First-principles data

InAlS3 [Cm], sheet, 1 layer | PBE+D3 | conduction-band effective mass 0.44 mₑ
Mg2SnSiN4 [I-4] | r²SCAN+D3(BJ) | conduction-band effective mass 0.27 mₑ
Bi2Sb2SeTe5 [Pm], 2D sheet, 1 layer | PBE+D3(BJ) | conduction-band effective mass 0.10 mₑ
InScGa2O6 [R3] | LDA | conduction-band effective mass 0.30 mₑ
Cu3TaSeS3 [R3m] | LDA | conduction-band effective mass 1.13 mₑ
ZrSnS4 [Imma] | GGA-PBEsol | conduction-band effective mass 0.29 mₑ
HfSiC2 [R3m] | GGA-PBEsol (remark: doubtful) | conduction-band effective mass 0.43 mₑ
HfTiS4 [P2/m], 2D sheet, 1 layer | LDA (remark: doubtful: the gap is so narrow that the bands may be inverted) | conduction-band effective mass 0.44 mₑ